Crystal  Case  Functional  Remark  Result
surface reaction [Ru(CH3C(O)CHC(CH2)O)(acac)]_ad → [Ru(acac)]_ad + [CH3C(O)CHC(CH2)O]_ad on the (10-15) facet of Ru  acac: acetylacetonate  optB88-vdW//rev-vdW-DF2  the same calculation in rev-vdW-DF2 missed its lab check  forward activation barrier from the adsorbed reactant 1.07 eV
reaction Ir(MeCp)(cod)* → Ir(MeCp)* + cod* on Ir(211)  cod: 1,5-cyclooctadiene  RPBE//rev-vdW-DF2  DFT didn't follow the whole path; an earlier saddle may be higher  forward activation barrier from the adsorbed reactant 0.85 eV; transition-state level on the energy profile, with the gas-phase reactant as zero -0.28 eV
reaction Rh(acac)3* → Rh(CH3C(O)CHC(CH2)O)(acac)2* + H* on Rh(111) precovered with 1.3 acac per nm²  1.57 nm² cell, acac: acetylacetonate  rev-vdW-DF2  this method missed its lab check on clean surfaces' barriers  forward activation barrier from the adsorbed reactant 0.39 eV; TS energy shift, covered minus clean surface, gas-referenced 0.61 eV
reaction Mo(CH2CHCH2)Cp(CO)* → MoCp(CO)* + CH2CHCH2* on Mo(110)  -  RPBE//rev-vdW-DF2  -  forward activation barrier from the adsorbed reactant 0.20 eV